Simulation summary

crystal, system, functional, remark, quadrupole coupling constant C_Q of ¹¹⁵In [MHz]
underdense amorphous InGaZnO4 of density 5.24 g/cm³, "In atom (bonded to 5 O; 2.99 Å from the defect) at interstitial H (charge -1; as H on metal; nearest metals Zn at 1.7 Å, Zn at 1.8 Å, Zn at 2.9 Å, In at 3.0 Å and Ga at 3.6 Å)", HSE06 on r2SCAN geometries, "such values missed their lab check, which had only other elements; a learned potential made the glass; usually not the lowest form at this charge; includes a lasting rearrangement of the glass", -422